Simulation summary

Rh2Se3 in Pbcn | r2SCAN | average atomic basin volume of rhodium from Bader analysis: 15.7 Å^3 | average atomic basin volume of selenium from Bader analysis: 20.1 Å^3
PdIrMg₄La₂ in Amm2 | r2SCAN | average atomic basin volume of lanthanum from Bader analysis: 26.2 Å^3 | average atomic basin volume of magnesium from Bader analysis: 12.3 Å^3 | average atomic basin volume of iridium from Bader analysis: 44.7 Å^3 | average atomic basin volume of palladium from Bader analysis: 40.2 Å^3
Al₁₄W in P4₂/mnm | r2SCAN | average atomic basin volume of tungsten from Bader analysis: 35.4 Å^3 | average atomic basin volume of aluminum from Bader analysis: 14.6 Å^3
TiLaF₆ in Immm | r2SCAN+U | average atomic basin volume of lanthanum from Bader analysis: 19.7 Å^3 | average atomic basin volume of titanium from Bader analysis: 8.1 Å^3 | average atomic basin volume of fluorine from Bader analysis: 17.5 Å^3